Calculated properties

With r²SCAN, we obtain for Zr2Fe2Al intermetallic (Immm) (uniaxially strained by +3% along [100]) a distance from Al to its farthest first-shell neighbor of 2.589 Å and a mean ε_trans of -0.999 %.
With r²SCAN, we obtain for MgLuAlO4 (Imma) (-1% uniaxial strain along [010]) a distance from Al to its farthest first-shell neighbor of 2.007 Å and a mean ε_trans of 0.258 %.
Calculations on Ga2AlB3N2P4 (Cm) (+0.75% isotropic strain within the (001) plane) with HSE yield a distance from Al to its farthest first-shell neighbor of 2.261 Å and a strain along the (001) plane normal of -0.480 %.
With GGA-PBEsol, we obtain for ScGaAl2N4 (scandium gallium aluminum nitride) (Cm) (uniaxially strained by -2% along [001]) a distance from Al to its farthest first-shell neighbor of 1.948 Å and a mean ε_trans of 0.648 %.
Calculations on KHg2AlS4 (I222) (at 1 GPa) with r²SCAN yield a distance from Al to its farthest first-shell neighbor of 2.262 Å and a ΔV/V0 of -4.096 %.
With r²SCAN, we obtain for NaAlSe2 (sodium aluminum selenide) (C2) (uniaxially strained by +2.4% along [010]) a distance from Al to its farthest first-shell neighbor of 2.403 Å and a mean ε_trans of -0.318 %.
With r²SCAN, we obtain for AlB4N5 (Imm2) (at p = 3 GPa) a distance from Al to its farthest first-shell neighbor of 1.825 Å and a ΔV/V0 of -0.875 %.
With HSE, we obtain for Ga3AlAs2Sb2 (Pmm2) (+0.8% isotropic strain within the (100) plane) a distance from Al to its farthest first-shell neighbor of 2.645 Å and a strain along the (100) plane normal of -0.406 %.
With r²SCAN+D3(BJ), we obtain for copper aluminum telluride (Pm) (at p = 2 GPa) a distance from Al to its farthest first-shell neighbor of 2.762 Å and a ΔV/V0 of -6.772 %.
Calculations on Ru2CuAl3 intermetallic (Cmmm) (at p = 5 GPa) with r²SCAN yield a distance from Al to its farthest first-shell neighbor of 3.028 Å and a ΔV/V0 of -2.458 %.
With r²SCAN, we obtain for Al2PSb (Pmc21) (at 2 GPa) a distance from Al to its farthest first-shell neighbor of 2.638 Å and a ΔV/V0 of -2.647 %.
Calculations on Ni2Al (Cmc21) (at 2.5 GPa) with r²SCAN yield a distance from Al to its farthest first-shell neighbor of 2.567 Å and a ΔV/V0 of -1.380 %.
Calculations on TaNb3V4Al4 intermetallic (Pmm2) (+0.5% isotropic strain within the (001) plane) with r²SCAN yield a distance from Al to its farthest first-shell neighbor of 3.036 Å and a strain along the (001) plane normal of -0.403 %.
With r²SCAN, we obtain for WAlO4 (Cmmm) (-1% biaxial strain in the (001) plane) a distance from Al to its farthest first-shell neighbor of 1.890 Å and a strain along the (001) plane normal of 0.697 %.
With r²SCAN, we obtain for Mn2Co3Al intermetallic (Cmmm) (+0.75% isotropic strain within the (100) plane) a distance from Al to its farthest first-shell neighbor of 2.877 Å and a strain along the (100) plane normal of -0.398 %.
Calculations on Ga5AlN6 (gallium aluminum nitride) (Cmmm) (+1% isotropic strain within the (001) plane) with r²SCAN yield a distance from Al to its farthest first-shell neighbor of 2.116 Å and a strain along the (001) plane normal of -0.936 %.